Simulation summary

## substitutional W on the Ta site 0.6 Å below the N-terminated ε-TaN(10$\bar{1}$1) surface
rev-vdW-DF2 results
remark: this method missed its lab check on pure metals
substitutional energy of W at the Ta site (μ_W and μ_Ta from the pure solids): 1.53 eV
segregation energy relative to the equivalent site 3.7 Å below the surface (negative if this site is favored): -0.66 eV

## Zn transport along the coincidence interface of Cu(111) with Ti(0001), near-coincidence match 4:3, rotated through 30°, Ti layer strained in plane by -0.6% and -0.6%
DFT-PBEsol results
remark: the same calculation in r2SCAN missed its lab check; an idealized interface; may depend on the cell's width
migration energy of the Zn interstitial or interstitialcy along [$\bar{1}$01]: 0.62 eV
migration energy of the Zn interstitial or interstitialcy along [1$\bar{2}$1]: 0.62 eV